Calculated properties

We ran r2SCAN+U on CuNi2Fe3P6O24 (space group #146) and found that its average Bader volume per Cu atom is 7.6 Å3, its average Bader volume per Ni atom is 10.0 Å3, its average Bader volume per Fe atom is 7.3 Å3, its average Bader volume per P atom is 2.8 Å3 and its average Bader volume per O atom is 14.8 Å3.
When Sn2La6ON (space group #225) is calculated with r2SCAN+rVV10, the average Bader volume per La atom is 24.5 Å3, the average Bader volume per Sn atom is 42.9 Å3, the average Bader volume per O atom is 12.6 Å3 and the average Bader volume per N atom is 14.0 Å3.
We ran r2SCAN on Cr3Na3SiS8 (space group #166) and found that its average Bader volume per Na atom is 9.2 Å3, its average Bader volume per Cr atom is 9.7 Å3, its average Bader volume per Si atom is 5.9 Å3 and its average Bader volume per S atom is 27.0 Å3.
When zinc-blende ZnSe (space group #216) is calculated with r2SCAN, the average Bader volume per Zn atom is 14.7 Å3 and the average Bader volume per Se atom is 30.8 Å3.
We ran r2SCAN on YbB2O4 (space group #60) and found that its average Bader volume per Yb atom is 14.8 Å3, its average Bader volume per B atom is 1.6 Å3 and its average Bader volume per O atom is 15.0 Å3.
We ran r2SCAN on Mn8NbTi3 (space group #156) and found that its average Bader volume per Ti atom is 11.4 Å3, its average Bader volume per Nb atom is 17.1 Å3 and its average Bader volume per Mn atom is 15.1 Å3.
When YErO2Te (space group #11) is calculated with r2SCAN, the average Bader volume per Er atom is 14.4 Å3, the average Bader volume per Y atom is 13.9 Å3, the average Bader volume per O atom is 13.9 Å3 and the average Bader volume per Te atom is 43.9 Å3.
When Ca2NiPtO6 (space group P21/c) is calculated with r2SCAN+U, the average Bader volume per Ca atom is 11.0 Å3, the average Bader volume per Ni atom is 8.3 Å3, the average Bader volume per Pt atom is 11.3 Å3 and the average Bader volume per O atom is 11.9 Å3.